DFT results

N2O adsorbed on 4H-SiC(0001), with one H on each top Si atom, coverage 1.02 per nm², intact | r²SCAN+rVV10 (remark: not checked against measurements; at best metastable, as a reacted form is lower in r2SCAN+rVV10) | E_ads (negative for stable adsorption) -0.13 eV
Ge-doped InAs (F-43m, 5.6×10²⁰ cm⁻³, 3.12% of As sites substituted), periodic array of neutral dopants, at the undoped r2SCAN+rVV10 lattice, no spin-orbit coupling | r²SCAN (remark: the same calculation in HSE06 missed its lab check) | absorption-edge blueshift 0.351 eV | m*_opt (holes) 0.469 mₑ | ω_p (unscreened) 1.28 eV
dissociative electron attachment to gas-phase SnCl4 yielding Cl⁻ and SnCl3 | r²SCAN-D4//ωB97X-D3(BJ) (remark: not checked against measurements) | thermochemical onset at 0 K -0.11 eV
the gas-phase dissociative electron attachment e⁻ + HfEt(NMe2)3 → HfEt(NMe2)2 + NMe2⁻ | B2GP-PLYP-D3(BJ)//ωB97X-D3(BJ) (remark: not checked against measurements) | thermochemical onset at 0 K 3.87 eV
amorphous AlOF, reaction AlH* + 2 F* → Al vacancy + AlHF2(g) at a top Al atom (originally bonded to 4 F and 2 O), in a rebuilt form of the surface, 1.39 nm² cell | rev-vdW-DF2//r²SCAN+rVV10 (remark: not checked against measurements; one site of one small amorphous model) | etch product desorption energy 4.33 eV
NH3 on the rutile TiO2 (110) surface, bare, coverage 0.87 per nm², intact | RPA+rSE@PBEsol//r²SCAN+rVV10 (remark: this method missed its lab check; depends on the slab's thickness) | E_ads (negative for stable adsorption) -1.50 eV
N on O's site in amorphous In-Zn oxide (In:Zn = 1:3), at an O site originally bonded to Zn at 1.92 Å, Zn at 2.15 Å, In at 2.17 Å, In at 2.43 Å | r²SCAN (remark: a learned potential made the glass; not checked against measurements, and a related check on crystals missed; one site in one model; includes a lasting rearrangement of the glass) | reaction energy E_r for occupying the vacant O site from ½N2 (charge state going from 0 to -1, electron chemical potential at the CBM, negative if downhill) 0.63 eV | reaction energy E_r for occupying the vacant O site from ½N2 (charge state going from +2 to -1, electron chemical potential at the CBM, negative if downhill) 1.16 eV
outdiffusion of atomic hydrogen at the aluminum/scandium-terminated Al3Sc(111) surface, the most weakly bound atom of an adsorbed layer of 10.3 H atoms/nm² (9 per cell), with the others left on the surface, from its most stable site up to 2.15 Å deep to that on the surface, no tunneling | BEEF-vdW + harmonic transition-state theory on rescaled rev-vdW-DF2 geometries and vibrations (remark: not checked against measurements; the saddle leads to a state with another adatom moved) | base-10 logarithm of the rate constant in s⁻¹ at 200 °C 9.6 | base-10 logarithm of the rate constant in s⁻¹ at 300 °C 10.2 | base-10 logarithm of the rate constant in s⁻¹ at 400 °C 10.7